First-principles data

## orthorhombic Al5 Co1 Cu1 Ni1 Pt2 (Amm2)
HSE12 results
density of states within about 0.4 eV of the Fermi level: 0.203 states/eV per atom
spin polarisation near the Fermi level: -3.01 %
largest spin moment on one atom: 1.635 μB

## MnP-type PtSi, Mg at the Pt position (Mg_Pt), 1/16 substitution
r2SCAN results
density of states within about 0.4 eV of the Fermi level: 0.247 states/eV per atom

## rock salt ScS (Fm-3m)
PBEsol results
density of states within about 0.4 eV of the Fermi level: 0.533 states/eV per atom

## trigonal Ga3 Y2 Zn1 (P3m1), neutral vacant Y site (Va_Y) (site 1 of 2), 24-atom supercell
r2SCAN+D3(BJ) results
density of states within about 0.4 eV of the Fermi level: 0.296 states/eV per atom

## trigonal La2 P2 Pt1 Rh1 (P3m1), neutral vacant Rh site (Va_Rh), 54-atom supercell
mBEEF results
density of states within about 0.4 eV of the Fermi level: 0.373 states/eV per atom

## cubic Sb1 Sr4 Te3 (Pm-3m), neutral vacant Te site (Va_Te), 32-atom supercell
WC results
density of states within about 0.4 eV of the Fermi level: 0.404 states/eV per atom

## CuMnSeTe (Cm), neutral Mn vacancy, 32-atom cell
HSE06 results
density of states within about 0.4 eV of the Fermi level: 0.418 states/eV per atom
spin polarisation near the Fermi level: 8.17 %
net spin moment of the cell: 4.493 μB
largest spin moment on one atom: 4.391 μB

## tetragonal Co4 Ge6 Mn1 (I-42m), Sn at the Ge position (Sn_Ge) (4-fold site), 1/18 substitution
LDA results
density of states within about 0.4 eV of the Fermi level: 0.445 states/eV per atom
spin polarisation near the Fermi level: -18.88 %
net spin moment of the cell: 13.8 μB
largest spin moment on one atom: 4.092 μB